Computed values

* trigonal HfS₂ in P-3m1, 1T, shear along [-1100] on (0001), with the other stress components fully relaxed: r2SCAN+rVV10 (remark: the indices depend on the axes' setting, which may be turned 180° about c from the usual one) gap between the layers (at 14% shear strain) 3.230 Å, gap between the layers (at 17.5% shear strain) 3.322 Å
* MoS2 in P63/mmc, 2H polytype, in tension along [2-1-10], other stresses relaxed: r2SCAN+rVV10 (remark: the structure may change to another form before the highest stress) gap between the layers (at 20% tensile strain) 2.914 Å, gap between the layers (at 22.5% tensile strain) 2.903 Å, gap between the layers (at 25% tensile strain) 2.907 Å
* hexagonal GaS in P6₃/mmc, β-GaS structure, uniaxial tensile stress along [0001]: r2SCAN+rVV10 gap between the layers (at 0% tensile strain) 3.202 Å, gap between the layers (at 1% tensile strain) 3.270 Å, gap between the layers (at 1.75% tensile strain) 3.323 Å, gap between the layers (at 2.5% tensile strain) 3.380 Å, gap between the layers (at 3.8% tensile strain) 3.467 Å